First-principles data

crystal; case; functional; shortest bond length Ir-Ir [Å]; longest bond length Ir-Ir [Å]; bond length Ir-Zr (to the adsorbate) [Å]
adsorbate-free Ir(111); "surface Ir atom (bonded to 9 Ir, and to Zr of the adsorbate; level with the adsorbate-free surface's top heavy atom; one of 2 alike) beside intact adsorbed Zr(NEtMe)4, coverage 0.63 per nm²"; r²SCAN+rVV10; 2.68; 2.77; 2.87